| compound | space group | system | functional | remark | result |
|---|---|---|---|---|---|
| monoclinic HfO₂ | - | technetium replacing hafnium, most stable geometry for each charge state | HSE06 | the supercell may bias an open shell's anisotropy; not checked against measurements | CTL (+1/0) referenced to the valence band edge, cell volume changed hydrostatically by -1.5% 2.011 eV; CTL (+1/0) referenced to the valence band edge, cell volume changed hydrostatically by +1.5% 1.837 eV; thermodynamic transition level ε(+1/0) relative to the valence band maximum under -2% biaxial strain in the (001) plane 2.031 eV; thermodynamic transition level ε(+1/0) relative to the valence band maximum under +2% biaxial strain in the (001) plane 1.881 eV; (+1/0) charge transition level above the VBM at -1% strain under uniaxial stress along [100] 1.973 eV; (+1/0) charge transition level above the VBM at +1% strain under uniaxial stress along [100] 1.859 eV |
| w-AlN | - | hafnium replacing aluminum neighboring an aluminum monovacancy, most stable geometry for each charge state | HSE06 | not checked against measurements | CTL (0/-1) referenced to the valence band edge, cell volume changed hydrostatically by -1.5% 1.992 eV; CTL (0/-1) referenced to the valence band edge, cell volume changed hydrostatically by +1.5% 1.996 eV; thermodynamic transition level ε(0/-1) relative to the valence band maximum under -2% biaxial strain in the (001) plane 2.246 eV; thermodynamic transition level ε(0/-1) relative to the valence band maximum under +2% biaxial strain in the (001) plane 1.755 eV; (0/-1) charge transition level above the VBM at -1% strain under uniaxial stress along [100], most favorable defect orientation 2.033 eV; (0/-1) charge transition level above the VBM at +1% strain under uniaxial stress along [100], most favorable defect orientation 1.948 eV |
| β-SiC | - | interstitial silicon, most stable geometry for each charge state | HSE06 | the spin is unsure; not checked against measurements | CTL (+3/+2) referenced to the valence band edge, cell volume changed hydrostatically by -1.5% 1.830 eV; CTL (+3/+2) referenced to the valence band edge, cell volume changed hydrostatically by +1.5% 1.853 eV; thermodynamic transition level +3/+2 above the valence band edge for -2% biaxial strain on (001), in the most stable defect orientation 1.678 eV; thermodynamic transition level +3/+2 above the valence band edge for +2% biaxial strain on (001), in the most stable defect orientation 1.767 eV; (+3/+2) charge transition level above the VBM at -1% strain under uniaxial stress along [110], most favorable defect orientation 1.763 eV; (+3/+2) charge transition level above the VBM at +1% strain under uniaxial stress along [110], most favorable defect orientation 1.790 eV |
| alpha-quartz SiO₂ | - | fluorine replacing oxygen neighboring interstitial hydrogen, most stable geometry for each charge state | HSE06 | the pair may not be bound; not checked against measurements | CTL (+2/0) referenced to the valence band edge, cell volume changed hydrostatically by -1.5% 2.935 eV; CTL (+2/0) referenced to the valence band edge, cell volume changed hydrostatically by +1.5% 2.825 eV; thermodynamic transition level ε(+2/0) relative to the valence band maximum under -2% biaxial strain in the (001) plane 3.022 eV; thermodynamic transition level ε(+2/0) relative to the valence band maximum under +2% biaxial strain in the (001) plane 2.735 eV; (+2/0) charge transition level above the VBM at -1% strain under uniaxial stress along [100], most favorable defect orientation 2.918 eV; (+2/0) charge transition level above the VBM at +1% strain under uniaxial stress along [100], most favorable defect orientation 2.841 eV |
| beta-Ga₂O₃ | #12 | nitrogen replacing oxygen neighboring a gallium monovacancy, most stable geometry for each charge state | HSE06 | the supercell may bias an open shell's anisotropy; its two charges lie on unlike sites or axes; not checked against measurements | CTL (+4/+3) referenced to the valence band edge, cell volume changed hydrostatically by -1.5% 1.681 eV; CTL (+4/+3) referenced to the valence band edge, cell volume changed hydrostatically by +1.5% 1.846 eV; thermodynamic transition level ε(+4/+3) relative to the valence band maximum under -2% biaxial strain in the (001) plane 1.564 eV; thermodynamic transition level ε(+4/+3) relative to the valence band maximum under +2% biaxial strain in the (001) plane 1.885 eV; (+4/+3) charge transition level above the VBM at -1% strain under uniaxial stress along [100] 1.751 eV; (+4/+3) charge transition level above the VBM at +1% strain under uniaxial stress along [100] 1.775 eV |
| zinc-blende SiGe | - | zinc replacing silicon, atomically ordered alloy, global-minimum geometry for each charge state q | HSE06 | not checked against measurements | CTL (-1/-2) referenced to the valence band edge, cell volume changed hydrostatically by -1.5% 0.401 eV; CTL (-1/-2) referenced to the valence band edge, cell volume changed hydrostatically by +1.5% 0.400 eV; thermodynamic transition level -1/-2 above the valence band edge for -2% biaxial strain on (001), in the most stable defect orientation 0.374 eV; thermodynamic transition level -1/-2 above the valence band edge for +2% biaxial strain on (001), in the most stable defect orientation 0.292 eV; (-1/-2) charge transition level above the VBM at -1% strain under uniaxial stress along [110], most favorable defect orientation 0.376 eV; (-1/-2) charge transition level above the VBM at +1% strain under uniaxial stress along [110], most favorable defect orientation 0.383 eV |
| wurtzite GaN | - | interstitial hydrogen neighboring interstitial nitrogen, most stable geometry for each charge state | HSE06 | the pair may not be bound; not checked against measurements | CTL (+2/+1) referenced to the valence band edge, cell volume changed hydrostatically by -1.5% 0.022 eV; CTL (+2/+1) referenced to the valence band edge, cell volume changed hydrostatically by +1.5% 0.088 eV; thermodynamic transition level ε(+2/+1) relative to the valence band maximum under +2% biaxial strain in the (001) plane 0.129 eV; (+2/+1) charge transition level above the VBM at +1% strain under uniaxial stress along [100], most favorable defect orientation 0.067 eV |
| rhombohedral LaAlO₃ | - | interstitial hydrogen, most stable geometry for each charge state | HSE06 | rough, as the host's stress is far from linear; not checked against measurements | CTL (+1/-1) referenced to the valence band edge, cell volume changed hydrostatically by -1.5% 4.328 eV; CTL (+1/-1) referenced to the valence band edge, cell volume changed hydrostatically by +1.5% 4.290 eV |
| cubic Y₂O₃ | - | chlorine replacing oxygen, most stable geometry for each charge state | HSE06 | the supercell may bias an open shell's anisotropy; not checked against measurements | CTL (0/-1) referenced to the valence band edge, cell volume changed hydrostatically by -1.5% 5.218 eV; CTL (0/-1) referenced to the valence band edge, cell volume changed hydrostatically by +1.5% 5.141 eV; thermodynamic transition level 0/-1 above the valence band edge for -2% biaxial strain on (001), in the most stable defect orientation 5.212 eV; thermodynamic transition level 0/-1 above the valence band edge for +2% biaxial strain on (001), in the most stable defect orientation 5.102 eV; (0/-1) charge transition level above the VBM at -1% strain under uniaxial stress along [110], most favorable defect orientation 5.185 eV; (0/-1) charge transition level above the VBM at +1% strain under uniaxial stress along [110], most favorable defect orientation 5.167 eV |
| rutile GeO₂ | #136 | tungsten replacing germanium, most stable geometry for each charge state | HSE06 | the supercell may bias an open shell's anisotropy; not checked against measurements | CTL (+2/+1) referenced to the valence band edge, cell volume changed hydrostatically by -1.5% 1.477 eV; CTL (+2/+1) referenced to the valence band edge, cell volume changed hydrostatically by +1.5% 1.540 eV; thermodynamic transition level ε(+2/+1) relative to the valence band maximum under -2% biaxial strain in the (001) plane 1.363 eV; thermodynamic transition level ε(+2/+1) relative to the valence band maximum under +2% biaxial strain in the (001) plane 1.706 eV; (+2/+1) charge transition level above the VBM at -1% strain under uniaxial stress along [100] 1.492 eV; (+2/+1) charge transition level above the VBM at +1% strain under uniaxial stress along [100] 1.539 eV |
| diamond cubic Si | #227 | gallium at a substitutional site neighboring indium at a substitutional site, most stable geometry for each charge state | HSE06 | - | CTL (0/-1) referenced to the valence band edge, cell volume changed hydrostatically by -1.5% 0.658 eV; CTL (0/-1) referenced to the valence band edge, cell volume changed hydrostatically by +1.5% 0.680 eV; thermodynamic transition level 0/-1 above the valence band edge for -2% biaxial strain on (001), in the most stable defect orientation 0.593 eV; thermodynamic transition level 0/-1 above the valence band edge for +2% biaxial strain on (001), in the most stable defect orientation 0.540 eV; (0/-1) charge transition level above the VBM at -1% strain under uniaxial stress along [110], most favorable defect orientation 0.618 eV; (0/-1) charge transition level above the VBM at +1% strain under uniaxial stress along [110], most favorable defect orientation 0.651 eV |
| monoclinic ZrO₂ | #14 | osmium replacing zirconium, most stable geometry for each charge state | HSE06 | the supercell may bias an open shell's anisotropy; not checked against measurements | CTL (0/-1) referenced to the valence band edge, cell volume changed hydrostatically by -1.5% 3.587 eV; CTL (0/-1) referenced to the valence band edge, cell volume changed hydrostatically by +1.5% 3.544 eV; thermodynamic transition level ε(0/-1) relative to the valence band maximum under -2% biaxial strain in the (001) plane 3.761 eV; thermodynamic transition level ε(0/-1) relative to the valence band maximum under +2% biaxial strain in the (001) plane 3.417 eV; (0/-1) charge transition level above the VBM at -1% strain under uniaxial stress along [100] 3.606 eV; (0/-1) charge transition level above the VBM at +1% strain under uniaxial stress along [100] 3.505 eV |
| InGaZnO₄ | #10 | gold replacing gallium, ordered cation sublattice, most stable configuration taken separately for each charge state | HSE06 | the supercell may bias an open shell's anisotropy; not checked against measurements | CTL (0/-1) referenced to the valence band edge, cell volume changed hydrostatically by -1.5% 2.560 eV; CTL (0/-1) referenced to the valence band edge, cell volume changed hydrostatically by +1.5% 2.504 eV; thermodynamic transition level ε(0/-1) relative to the valence band maximum under -2% biaxial strain in the (001) plane 2.639 eV; thermodynamic transition level ε(0/-1) relative to the valence band maximum under +2% biaxial strain in the (001) plane 2.409 eV; (0/-1) charge transition level above the VBM at -1% strain under uniaxial stress along [100] 2.561 eV; (0/-1) charge transition level above the VBM at +1% strain under uniaxial stress along [100] 2.488 eV |
| MgO | #225 | fluorine replacing oxygen neighboring fluorine replacing oxygen, most stable geometry for each charge state | HSE06 | the pair may not be bound; not checked against measurements | CTL (+2/0) referenced to the valence band edge, cell volume changed hydrostatically by -1.5% 6.084 eV; CTL (+2/0) referenced to the valence band edge, cell volume changed hydrostatically by +1.5% 5.920 eV; thermodynamic transition level +2/0 above the valence band edge for -2% biaxial strain on (001), in the most stable defect orientation 6.046 eV; thermodynamic transition level +2/0 above the valence band edge for +2% biaxial strain on (001), in the most stable defect orientation 5.785 eV; (+2/0) charge transition level above the VBM at -1% strain under uniaxial stress along [110], most favorable defect orientation 5.997 eV; (+2/0) charge transition level above the VBM at +1% strain under uniaxial stress along [110], most favorable defect orientation 5.894 eV |
| hexagonal La₂O₃ | - | germanium replacing lanthanum neighboring an oxygen monovacancy, most stable geometry for each charge state | HSE06 | its two charges lie on unlike sites or axes; not checked against measurements | CTL (+3/+1) referenced to the valence band edge, cell volume changed hydrostatically by -1.5% 2.832 eV; CTL (+3/+1) referenced to the valence band edge, cell volume changed hydrostatically by +1.5% 2.859 eV; thermodynamic transition level ε(+3/+1) relative to the valence band maximum under -2% biaxial strain in the (001) plane 2.794 eV; thermodynamic transition level ε(+3/+1) relative to the valence band maximum under +2% biaxial strain in the (001) plane 2.778 eV; (+3/+1) charge transition level above the VBM at -1% strain under uniaxial stress along [100], most favorable defect orientation 2.826 eV; (+3/+1) charge transition level above the VBM at +1% strain under uniaxial stress along [100], most favorable defect orientation 2.863 eV |
| beta-Si₃N₄ | - | silicon-on-nitrogen antisite defect neighboring interstitial hydrogen, most stable geometry for each charge state | HSE06 | the pair may not be bound; not checked against measurements | CTL (0/-2) referenced to the valence band edge, cell volume changed hydrostatically by -1.5% 4.438 eV; CTL (0/-2) referenced to the valence band edge, cell volume changed hydrostatically by +1.5% 4.515 eV; thermodynamic transition level ε(0/-2) relative to the valence band maximum under -2% biaxial strain in the (001) plane 4.290 eV; thermodynamic transition level ε(0/-2) relative to the valence band maximum under +2% biaxial strain in the (001) plane 4.609 eV; (0/-2) charge transition level above the VBM at -1% strain under uniaxial stress along [100], most favorable defect orientation 4.420 eV; (0/-2) charge transition level above the VBM at +1% strain under uniaxial stress along [100], most favorable defect orientation 4.477 eV |